First-principles data

Formula & Symmetry & Case & Method & Remark & Smallest-magnitude principal value of the ⁸⁷Sr hyperfine tensor [MHz] & Principal HFCC A(⁸⁷Sr), intermediate in magnitude [MHz] & Principal HFCC A(⁸⁷Sr), greatest in magnitude [MHz] \\
\hline
tetragonal SrTiO3 & I4/mcm & vacancy of Sr, charge -1, spin 1/2, about C1 symmetry, nucleus: Sr with 12 O at 2.62 to 2.87 Å, 2.72 Å from the atom with the most spin & DFT-HSE06 & this charge is never the stable one; some of the distortion may be the host's own; the isotropic part lacks core polarization & 1.81 & 1.85 & 1.85 \\